Calculated properties

Crystal  Space group  Functional  Result
KGdP4O12  P21/c  DFT (r2SCAN)  P–O nearest-neighbor distance 1.48 Å; Gd–O nearest-neighbor distance 2.32 Å; K–O nearest-neighbor distance 2.74 Å
Ba2Ga5Pt  #63  DFT (r2SCAN)  Pt–Ga nearest-neighbor distance 2.54 Å; minimum Ga–Ga interatomic distance 2.56 Å; Ba–Ga nearest-neighbor distance 3.35 Å
BiSr6Zn2  #71  DFT (r2SCAN)  minimum Zn–Zn interatomic distance 2.45 Å; Sr–Zn nearest-neighbor distance 3.27 Å; Sr–Bi nearest-neighbor distance 3.53 Å
AgLi2NaS2  #72  DFT (r2SCAN)  Ag–S nearest-neighbor distance 2.38 Å; Li–S nearest-neighbor distance 2.47 Å; Na–S nearest-neighbor distance 2.78 Å